Compound; Space group; Case; Method; Remark; HSE06 electron effective mass along the lightest direction [m_0]; Largest principal electron effective mass (HSE06) [m_0]; Assured conduction-band density of states effective mass at the HSE06 level [m_0]; HSE06 Fermi surface complexity factor for electrons; Assured HSE06 conduction-band complexity factor; Minimum vertical separation between the two lowest conduction bands near the CBM (HSE06) [eV]
Sc₄Sn₃O₁₂; P1̄; carriers: electrons; HSE06; -; 0.44; 0.58; 0.49; 1; 1; 1.31
Sr₂GeO₄; I4/mmm; carriers: electrons; HSE06; -; 0.38; 0.48; 0.40; 1; 1; 2.19
BeSi4O9; C2; carriers: electrons; HSE06; -; 0.49; 0.52; 0.50; 1; 1; 0.84
Ga₂Si₂O₇; P2₁/c; carriers: electrons; HSE06; -; 0.38; 0.46; 0.41; 1; 1; 1.67
SnSe₂; Fd3̄m; carriers: electrons; HSE06; -; 0.37; 0.37; 0.50; 1.6; 1.6; 0.02
Ca₇MgMn₁₅BeP₁₆; P1; carriers: electrons; HSE06; without spin-orbit coupling; 0.41; 1.48; 0.55; 0.7; 0.6; 0.12
KAcS2; R-3m; carriers: electrons; HSE06; -; 0.58; 0.66; 1.43; 3.6; 3.6; 2.07